Computed values

DFT-PBEsol run on La3Os4Fe4B6 in Fmm2 finished: electronic density of states near the Fermi level (within about 0.4 eV) = 0.748 states/eV per atom, spin polarisation in the vicinity of the Fermi level = -25.06 %, largest local spin magnetic moment μ_spin = 1.352 μB
DFT-PBEsol run on MgCdW2O6 (magnesium cadmium tungsten oxide) in Pmn21, -2.4% biaxial strain in the (010) plane (remark: doubtful: the average over energy may be far from the value at the Fermi level itself, and can even change the other way) finished: electronic density of states near the Fermi level (within about 0.4 eV) = 0.356 states/eV per atom
DFT-PBE run on TiCo4Ni3Si4 (titanium cobalt nickel silicide) in Pm finished: electronic density of states near the Fermi level (within about 0.4 eV) = 0.735 states/eV per atom
DFT (LDA) run on HfTiSi2 (hafnium titanium silicide) in Pmc21 finished: electronic density of states near the Fermi level (within about 0.4 eV) = 0.353 states/eV per atom